Calculated properties

Crystal, Method, Remark, top zone-centre optical mode [cm^-1]
rhombohedral Lu₆MoO₁₂, PBEsol0, without LO-TO splitting, 812